First-principles data

| Formula | Symmetry | System | Functional | Remark | Result | measured |
|---|---|---|---|---|---|---|
| cubic TiNbMo2 | Fm-3m | neutral Ti monovacancy, supercell size: 32 atoms | DFT (r2SCAN) | - | mean radial displacement of the defect's first coordination shell (positive outward) -0.100 Å; greatest distance moved by any host atom 0.100 Å | - |
| monoclinic H6AlO4I | C2/c | Sn dopant on an Al site, 1-in-4 replacement | PBEsol+D3(BJ) | - | M_tot per cell 0.999 Bohr magnetons; largest single-site spin moment (m_max) 0.419 Bohr magnetons | - |
| CdHg2STe2 | Cm | - | DFT (r2SCAN) | - | cell length a 7.736 Å; b-axis length 13.45 Å; length of lattice vector c 7.345 Å | - |
| hexagonal Ni2Ge | P-62m | - | MACE-MPA-0 (machine-learned potential) | - | formation enthalpy -0.30 eV per atom | Ni2Ge (Pnma): formation enthalpy -26.3 kcal/mol (298 K) |
| trigonal InGa3Te3Se | P3m1 | Bi dopant on a Se site, 1-in-4 replacement | DFT (LDA) | doubtful | M_tot per cell 0.001 Bohr magnetons; largest single-site spin moment (m_max) 0.000 Bohr magnetons | - |
| NbW2S5Te | - | neutral S monovacancy (site 4 of 5) in a sheet, supercell size: 27 atoms | DFT (r2SCAN) | - | vertical distance between the top and bottom atoms 3.625 Å; mean radial displacement of the defect's first coordination shell (positive outward) 0.174 Å; greatest distance moved by any host atom 0.567 Å | - |
| rhombohedral MgLaPt4Al2(11-20) | R-3m | 8.6 Å thin film | hybrid DFT (HSE06) | doubtful: it includes the strain energy of another functional's geometry | surface energy 1.38 J/m2 | - |
| Cs2TiBr5I | I4mm | (100) surface, 11.5 Å film | hybrid DFT (HSE06) | - | calculated energy band gap 2.43 eV | - |
| tetragonal Na2CdTiO4 | I-4 | - | DFT (r2SCAN) | - | atomic volume 15.0 Å^3/atom | - |
| hexagonal Mg3Sc3Pd2Au(10-10) | P-62m | 6.2 Å thin film | r2SCAN+SOC | doubtful: it includes the strain energy of another functional's geometry | surface energy 1.29 J/m2 | - |
| GaAl2N3 | Cc | (010) surface, 9.4 Å film | DFT (r2SCAN) | - | CBM depth below vacuum 3.10 eV | - |
| Ti5Al2C3 MAX phase | - | Ge dopant on an Al site, 1-in-8 replacement | DFT (r2SCAN) | - | cell length a 3.066 Å; length of lattice vector c 48.20 Å; ⟨d⟩ from the doped site to its 12 NNs 2.956 Å; ΔV/V (per-atom volumes) -0.512 % | - |
| trigonal SrMn2Sb2 | P-3m1 | Sn dopant on a Sb site, 1-in-12 replacement | hybrid DFT (HSE06) | doubtful | M_tot per cell 0.000 Bohr magnetons; largest single-site spin moment (m_max) 4.407 Bohr magnetons | - |
| trigonal Co2NiCu | P3m1 | - | DFT (r2SCAN) | - | average DOS within approximately ±0.4 eV of the Fermi level 0.722 states/eV per atom; spin polarisation near the Fermi level -58.05 %; largest single-site spin moment (m_max) 1.893 Bohr magnetons | - |
| cubic BaIrGe | P213 | Ca dopant on a Ba site, 1-in-8 replacement | DFT-PBEsol | - | substitution energy E_sub 0.06 eV | - |
| AlB2-type MnB2 | - | Pd dopant on a Mn site, 1-in-8 replacement | DFT (r2SCAN) | not the ground state | average DOS within approximately ±0.4 eV of the Fermi level 0.387 states/eV per atom; spin polarisation near the Fermi level 55.79 %; M_tot per cell 21.1 Bohr magnetons; largest single-site spin moment (m_max) 3.182 Bohr magnetons | - |
| tetragonal Rb2MnF5 | P4/mmm | neutral H interstitial, supercell size: 32 atoms | RS-DDH | doubtful | calculated width of the largest electronic gap close to EF 1.802 eV | - |
| Cu2HgSiTeS3 | Cm | - | PET-OMAD-S (machine-learned potential) | - | arithmetic mean of the Voigt and Reuss shear moduli 25.36 GPa; Young's modulus (Voigt–Reuss–Hill average) 67.75 GPa; maximum zone-centre vibrational frequency of the computational cell 478.9 cm⁻¹; enthalpy of mixing ΔH_mix from the I-42m end members Cu2HgSiTe4 and Cu2HgSiS4 25.27 meV/atom; VRH Poisson's ratio 0.336; polycrystalline longitudinal sound velocity 4.198 km/s | - |
| orthorhombic Fe2Co5Ge(100) | Pbam | 4.9 Å thin film | DFT (r2SCAN) | - | average DOS within approximately ±0.2 eV of the Fermi level 0.515 states/eV per atom; spin polarisation near the Fermi level -36.87 %; largest single-site spin moment (m_max) 3.220 Bohr magnetons | - |
| zinc-blende CdS | - | Re dopant on a Cd site, 1-in-16 replacement | DFT (r2SCAN) | - | substitution energy E_sub 4.38 eV | - |
| Pd3CuAu4 | Cmmm | - | OFR2 | - | average DOS within approximately ±0.4 eV of the Fermi level 0.565 states/eV per atom | - |
| triclinic Pb2STe | P-1 | neutral Pb monovacancy (next to 3 S and 3 Te), supercell size: 32 atoms | hybrid DFT (HSE06) | - | calculated width of the largest electronic gap close to EF 1.200 eV; calculated occupied-unoccupied gap 0.000 eV | - |
| cubic HfAuCuIn(110) | F-43m | 9.2 Å thin film | mTASK | - | average DOS within approximately ±0.2 eV of the Fermi level 0.377 states/eV per atom | - |
| Sr4Mg3Al | P4/mmm | neutral Sr vacancy (8-fold site), 32-atom cell | AM05 | - | average DOS within approximately ±0.4 eV of the Fermi level 0.789 states/eV per atom | - |